DFT results

With rev-vdW-DF2, we obtain for ordered Hf₀.₅Ti₀.₅NbN₂ [P2/m] (ε_biax = +1.5% in the (001) plane) a density of states within about 0.2 eV of the Fermi level of 0.415 states/eV per atom.

With r2SCAN, we obtain for CaTiAsBr [Pmm2] (remark: doubtful: the run may have ended in a false, metastable or unconverged electronic or spin state) a density of states within about 0.2 eV of the Fermi level of 0.773 states/eV per atom, a mean Fermi velocity of 2.995 10⁵ m/s, a spin polarisation near the Fermi level of 13.59 % and a largest spin moment on one atom of 0.331 μB.

Calculations on GeMo₃C₃Sn [P3m1] with PBEsol yield a density of states within about 0.2 eV of the Fermi level of 0.530 states/eV per atom.

With optB88-vdW, we obtain for Li₃Ge₂ [P4/mbm] (remark: doubtful) a density of states within about 0.2 eV of the Fermi level of 0.284 states/eV per atom.

Calculations on IrAgCu [P3m1] (cell parameters taken from CoAgCu) with r2SCAN yield a density of states within about 0.2 eV of the Fermi level of 0.638 states/eV per atom.

With LDA, we obtain for WMo [Cmme] (+1.6% biaxial strain in the (001) plane, other dimensions held) a density of states within about 0.2 eV of the Fermi level of 0.562 states/eV per atom, an energy relative to the unstrained cell of 17.31 meV/atom and a mean in-plane stress, positive in tension of 10.71 GPa.

With r2SCAN, we obtain for ordered In₀.₂Ga₀.₈P₀.₄Sb₀.₆ [R3m] (ε_biax = +1.5% in the (0001) plane) a density of states within about 0.2 eV of the Fermi level of 0.025 states/eV per atom.

With PBEsol, we obtain for Hg₂AsF [R-3m] (pressurized to 10 GPa) a density of states within about 0.2 eV of the Fermi level of 0.255 states/eV per atom and a mean Fermi velocity of 6.936 10⁵ m/s.

Calculations on RbScRu₂O₆ [I-42m] (cell parameters taken from KScRu₂O₆) with PBEsol yield a density of states within about 0.2 eV of the Fermi level of 0.590 states/eV per atom.

With PBE+D3, we obtain for body-centered cubic Mg a density of states within about 0.2 eV of the Fermi level of 0.371 states/eV per atom and a mean Fermi velocity of 12.73 10⁵ m/s.

Calculations on Cu3Au-type PdCu₃ (cell parameters taken from AuCu₃) with MS2 yield a density of states within about 0.2 eV of the Fermi level of 0.379 states/eV per atom.

With MS2, we obtain for MoP [P-6m2] (pressurized to 10 GPa) a density of states within about 0.2 eV of the Fermi level of 0.352 states/eV per atom and a mean Fermi velocity of 6.670 10⁵ m/s.